Calculated properties

Crystal & Theory & Magnetization M [μB per atom] \\
\hline
tetragonal Fe₂As & r2SCAN & 1.7 \\